We ran HSE06@PBE on a (100)-oriented GeSi2 surface (space group C2/m) (H-terminated 11.8 Å slab) and found that its calculated electronic band gap is 1.58 eV.